DFT results

With rev-vdW-DF2, we obtain for an ordered monolayer of the amine C10H6F17N (R-NH2 → RNH2*, R = 1H,1H,2H,2H-perfluorodecyl) on (0001) face of bare cobalt (areal density 2.72 nm⁻², 1-molecule supercell) (remark: not checked against measurements; uncertain by about 0.2 μB) an adsorbate-induced shift in the spin moment of the FM slab of -0.3 μB per molecule.
With rev-vdW-DF2, we obtain for an ordered monolayer of the carboxylic acid C12H24O3 (R-COOH → RCOO* + ½ H2, R = 11-hydroxyundecyl) on (111) face of bare nickel (areal density 5.5 nm⁻², 2-molecule supercell) (remark: not checked against measurements; uncertain by about 0.2 μB) an adsorbate-induced shift in the spin moment of the FM slab of 0.2 μB per molecule.